{"compound": "Ga-Zn-O in the amorphous phase (Ga:Zn at. ratio 1:2)", "system": "Zn atom (with a share of the trapped electrons; neighbours O at 2.00, 2.13 and 2.19 Å; nearest metal Ga at 2.70 Å; 1.56 Å from the defect) at an O vacancy (charge 0; the missing O was bonded to 1 Ga and 2 Zn; nearest metals Zn at 1.6 Å, Zn at 1.6 Å, Ga at 1.6 Å, Zn at 3.3 Å and Zn at 3.4 Å)", "method": "r²SCAN", "remark": "not checked against measurements; a learned potential made the glass; with the core hole its sign may differ", "initial-state contribution to the Zn 1s binding energy shift from the average over Zn atoms in the defect-free film [eV]": 1.16, "defect-induced initial-state shift in the Zn 1s binding energy of the same atom [eV]": 1.26}
{"compound": "C2H4NO2⁻ binding to [Al(C2H4NO2)2(H2O)2]⁺ in water to give [Al(C2H4NO2)3] with release of 2 H2O", "system": "ligand, in any protonation state: glycinate", "method": "DLPNO-CCSD(T)/CBS//B3LYP-D4 plus ωB97M-V/SMD solvation with no outer waters", "remark": "the same calculation in ωB97M-V/SMD missed its lab check; the method's mean absolute error on like measurements is 9.5 log units", "log stability constant (log₁₀ K) at 25 °C": 15.6}
{"compound": "hydroxylated α-Al2O3(0001), with 15.3 bridging OH per nm²", "system": "Al atom (in AlHO; bonded to O, and to 3 O of the surface) of the adsorbed product of the step (O)2AlCl* + H2O → (O)2Al(OH)* + HCl (earlier: AlCl3 monomer binds at O-H and loses Cl as HCl, then the grafted group loses Cl as HCl to another O-H), coverage 0.73 per nm²", "method": "HSE06 ΔSCF on r²SCAN+rVV10 geometries", "remark": "its lab check passed, but had no case like this; the product may have lower forms", "Al 2p3/2 BE shift from the substrate signal [eV]": 0.00}
{"compound": "near-interface Ge dangling-bond defect backed by one Ge and two Si at SiO2 on relaxed Si0.5Ge0.5(001)", "system": "0.5 Å into the Si0.5Ge0.5 from interface 2, total charge 0, reaction: Ge-H → bare Ge + H on a nearby anion", "method": "RPBE + transition-state theory with a kT/h prefactor", "remark": "one path at one site in one model; the same calculation in HSE06 missed its lab check", "log10 k_f (k_f in s⁻¹, ZPE-corrected) at 125 °C": -8.8, "log10 k_f (k_f in s⁻¹, ZPE-corrected) at 400 °C": 0.3}
{"compound": "an O vacancy near the interface of amorphous La2O3 on amorphous SiO2", "system": "3.1 Å into the amorphous La2O3 from interface 1, at a site bonded to 4 La", "method": "HSE06", "remark": "one site in one model; the glass itself may hold the carrier; this method missed its lab check", "E(+1/0) − E_V, with E_V of amorphous La2O3 [eV]": 4.14, "E_c − E(+1/0), amorphous La2O3 [eV]": 0.58, "E(+1/0) − E_V, with E_V of amorphous SiO2 [eV]": 6.25, "E_c − E(+1/0), amorphous SiO2 [eV]": 1.22}
{"compound": "gaseous ZnEtI", "system": "name: ethyliodozinc", "method": "binary-encounter-Bethe (BEB) theory on Hartree-Fock orbitals with an ωB97M-V threshold", "remark": "this method missed its lab check", "maximum total electron ionization cross section σ_max [Å²]": 13.6}
{"compound": "bare β-Ga2O3(010)", "system": "Si atom (in C6H16NSi; bonded to 2 H and N, and to 2 O of the surface) of reacted SiH3(NiPr2) (split into C6H16NSi (on Ga and O) and H (on Ga)), coverage 0.73 per nm²", "method": "HSE06 ΔSCF on r²SCAN+rVV10 geometries", "remark": "not checked against measurements; the surface is metastable, as it has a lower form; other products may be lower", "Si 2p3/2 CLS (reference: Si bonded to 3 H and N in SiH3(NiPr2) gas) [eV]": 1.61}
{"compound": "HfZrO4", "space_group": "Pc", "system": "La(Zr)-V(O), O site, CN = 1 Hf + 2 Zr, ⟨d⟩ = 2.11 Å, M = 1 μB (q = +2) and 0 μB (q = +1)", "method": "HISS", "remark": "such values missed their lab check", "E_em for electron capture at q = +2 (vertical, if radiative) [eV]": 4.15}
{"compound": "near-interface Si vacancy in SiO2/Si(111)", "system": "0.7 Å into the Si from interface 2, at a site bonded to 1 O + 3 Si, Fermi level at the VBM of Si, against Si", "method": "HSE06", "remark": "one site in one model; not converged with the cell's size; not checked against measurements", "E_f (q = 0) [eV]": 3.48}
{"compound": "neodymium-doped HfO2 in the polar Pca2_1 phase, Nd on 6.25% of cation sites with compensating V_O on 1.56% of O sites", "system": "polar-phase (111) in-plane lattice, ε_∥ = -2%, this phase in its lowest-energy epitaxial orientation, single quasirandom Hf30Nd2O63 supercell", "method": "HSE06 on r²SCAN+rVV10 geometries", "remark": "not checked against measurements", "relative energy (polar Pca2_1 film = 0) [meV per formula unit]": -1.1}
{"compound": "reaction MoCp(CO)2* → MoCp(CO)* + CO* on Mo(111)", "method": "harmonic transition-state theory on r²SCAN+rVV10//rev-vdW-DF2", "remark": "the same calculation in rev-vdW-DF2 missed its lab check on barriers; an adsorbate's ring lies on the surface, and has nearly left its metal; the saddle has no imaginary mode on a rigid slab", "log10 of the reverse rate coefficient in s⁻¹ per surface site at 300 °C, for unit coverages of the reacting species": 8.8}
{"compound": "CH2CN* → CHCN* + H* on the Al-terminated NiAl(100) surface", "method": "RPBE//rev-vdW-DF2", "remark": "not checked against measurements", "surface reaction energy ΔE, each adsorbate in its own cell [eV]": 0.23}
{"compound": "unsupported 6-cation-layer slab model of the rutile (P42/mnm) TiO2 (110) surface", "system": "bare 2×1 supercell of 38 Å² with 2 Al substituting for Ti and 1 O vacancy, dopants in cation layer 2 from the surface", "method": "one-shot HSE06 on r²SCAN+rVV10 orbitals and geometries", "remark": "not checked against measurements; one-shot gaps come out too wide in this compound; the k-mesh can miss a band edge", "dopant-side electron affinity [eV]": 4.93, "electron affinity (E_vac − E_C), far face [eV]": 4.42, "calculated energy band gap (counting any surface states) [eV]": 3.8}
{"compound": "bare monoclinic HfO2(001)", "system": "C atom (bonded to 3 H and N; one of 2 alike) of intact adsorbed HNMe2, coverage 0.95 per nm²", "method": "r²SCAN on r²SCAN+rVV10 geometries", "remark": "the surface is metastable, as it has a lower form", "Bader atomic charge q(C) in the electronic ground state [e]": 0.31, "final-state Bader charge of C, including the core-hole charge [e]": -0.78, "Bader electron gain ΔN of the adsorbate in response to core ionization (overestimates the transferred charge)": 0.13, "max–min spread in initial-state C 1s chemical shifts among like atoms [eV]": 0.18}
{"compound": "one H atom captured in an O vacancy in a-InSnZnO_x (In:Sn:Zn = 4:1:1)", "system": "charge state q = +1, hydrogen forming 1.73 and 1.86 Å bonds to Zn and a bond of 1.88 Å to In, with its nearest O at 2.62 Å", "method": "r²SCAN", "remark": "a learned potential made the glass; this method's wavenumbers just missed their lab check", "maximum harmonic vibrational wavenumber of H [1/cm]": 1440, "Q_B(H) [e]": -0.44}
{"compound": "Si–Si bond scission by OH⁻ in water for the silicon model cluster Si(SiH3)2(OH)–SiH3", "system": "1 M etchant, 4 more waters treated explicitly, associative channel", "method": "ωB97M-V/SMD//B3LYP-D4", "remark": "this method missed its lab check", "Gibbs free energy barrier at 25 °C (largest rise from the reactants or any preceding minimum) [kJ/mol]": 38.9, "log₁₀(k_TST/s⁻¹) per bond (25 °C, [etchant] = 1 M)": 6.0, "base-10 logarithm of the second-order rate constant per bond in L/(mol·s) from the Eyring equation at 25 °C and infinite dilution": 8.6}
{"compound": "bare Ta(110)", "system": "Cl atom (bonded to Mo) of intact adsorbed MoCl5, coverage 0.81 per nm²", "method": "PBEsol ΔSCF on r²SCAN+rVV10 geometries", "remark": "not checked against measurements; at best metastable, as a reacted form is lower; a charge-transfer final state, so the main line may lie higher", "BE(Cl 2p3/2) + Φ(adsorbate-free surface) − BE(Cl 2p3/2, Cl bonded to H in HCl gas) [eV]": -5.02}
{"compound": "amorphous indium gallium zinc oxide with an atomic ratio of In:Ga:Zn = 3:1:2", "system": "O atom (bonded to 4 In; 3.10 Å from the defect) at an O vacancy with one H 3.3 Å away (charge -1; as H on metal; the missing O was bonded to 3 In and 1 Zn; the metals nearest to the vacant site are In at 1.7 Å, In at 2.1 Å, In at 2.5 Å, In at 2.7 Å and Zn at 3.7 Å)", "method": "r²SCAN", "remark": "not checked against measurements; a learned potential made the glass; it may ionize in a larger cell; metals trap two of the electrons, and in HSE06 such forms are almost never as stable as charge +1; without the cell's charged background, about 0.2 eV higher per unit of positive charge; with the core hole its sign may differ", "initial-state contribution to the O 1s binding energy shift from the average over O atoms in the defect-free film [eV]": 0.28, "defect-induced initial-state shift in the O 1s binding energy of the same atom [eV]": 0.16}
{"compound": "heavily germanium-doped BP (F-43m, 2.7×10²¹ dopant atoms/cm³ on 6.25% of the phosphorus sites)", "system": "regularly spaced neutral dopants, constrained to the pristine r2SCAN cell, no SO coupling", "method": "TASK on r²SCAN geometries", "remark": "not checked against measurements; the Fermi level is uncertain", "penetration of the Fermi level into the valence band [eV]": 0.556, "CBM position above E_F [eV]": 1.870}
{"compound": "3/4-ML F-covered AlN(0001) (ML = one F per top Al)", "system": "reaction Al(OCH3)* + F* + CH3OH(g) → Al(OCH3)2* + HF(g) at a top Al atom (originally bonded to 3 N and 3 F), 1.33 nm² surface cell", "method": "ωB97M-V//r²SCAN+rVV10", "remark": "not checked against measurements; a state may be metastable; the polar slab has an unscreened field", "reaction energy of the ligand's uptake [eV]": -0.14}
{"compound": "amorphous indium gallium zinc oxide with an atomic ratio of In:Ga:Zn = 2:3:1", "system": "Ga atom (bonded to 5 O; 3.89 Å from the defect) at an O vacancy with one H 3.0 Å away (charge -1; as H on metal; the missing O was bonded to 2 Ga and 1 Zn; the metals nearest to the vacant site are Zn at 1.8 Å, In at 2.0 Å, In at 2.5 Å, Ga at 3.3 Å and Ga at 3.5 Å)", "method": "r²SCAN", "remark": "not checked against measurements; a learned potential made the glass; metals trap two of the electrons, and in HSE06 such forms are almost never as stable as charge +1; includes a lasting rearrangement of the glass; without the cell's charged background, about 0.2 eV higher per unit of positive charge; with the core hole its sign may differ", "initial-state contribution to the Ga 1s binding energy shift from the average over Ga atoms in the defect-free film [eV]": 0.13, "defect-induced initial-state shift in the Ga 1s binding energy of the same atom [eV]": 0.17}
{"compound": "magnesium-doped Hf0.5Zr0.5O2 in the polar Pca2_1 phase, Mg on 6.25% of cation sites with compensating V_O on 3.12% of O sites", "system": "film orientation (111), -2% biaxial strain, Hf15Zr15Mg2O62 simulation cell, one quasi-random structure", "method": "r²SCAN+rVV10", "average volume per cation [Å^3]": 32.77, "d_polar, anion average, referenced to fluorite sites [Å]": 0.246, "σ_∥ (mean in-plane stress, tensile positive) [GPa]": -7.3}
{"compound": "W", "space_group": "Im-3m", "system": "Cl randomly substituted for W, concentration of 3.0 per 100 host sites", "method": "r²SCAN on PBEsol geometries", "Fermi-level DOS per atom [states/(eV atom)]": 0.39}
{"compound": "a regular Si-N bond near the interface of nitrided SiO2 on the polar faces of 4H-SiC", "system": "1.6 Å into the amorphous SiO2 from interface 1, the Si face, (0001), of 4H-SiC against nitrided SiO2, total charge 0, reaction: Si-N + H2 → Si-H + H-N", "method": "HSE06 + transition-state theory with a kT/h prefactor", "remark": "one path at one site in one model; may include a change elsewhere in the stack; not checked against measurements", "log10 k_f (k_f in s⁻¹, ZPE-corrected) at 125 °C": -16.4, "log10 k_f (k_f in s⁻¹, ZPE-corrected) at 400 °C": -4.2, "log10 of the ZPE-corrected reverse rate constant in s⁻¹ at 125 °C": -2.7, "log10 of the ZPE-corrected reverse rate constant in s⁻¹ at 400 °C": 3.9}